monoclinic ZrO2, H interstitial defect complexed with a F interstitial defect, charge -1, spin 1/2, about C1 symmetry, nucleus: Zr with 7 O at 2.06 to 2.28 Å, 3.34 Å from the atom with the most spin / PBEsol on HSE06 geometries (remark: hardly checked against measurements for such a metal; this charge is never the stable one; the orbital term is left out, and may be large; the isotropic part lacks core polarization) / b(⁹¹Zr) (axial hf coupling, A∥ = a + 2b): -1.51 MHz
HfZrO4 (Pc), vacancy of Hf next to a vacancy of O, polar orthorhombic phase, Hf and Zr in alternate (001) planes, charge -3, spin 1/2, on the O site with 2 Hf and 1 Zr at a mean 2.11 Å, about C1 symmetry, nucleus: Zr with 6 O at 2.02 to 2.28 Å, with the most spin / HSE (remark: hardly checked against measurements for such a metal; the orbital term is left out, and may be large; the isotropic part lacks core polarization) / b(⁹¹Zr) (axial hf coupling, A∥ = a + 2b): -13.2 MHz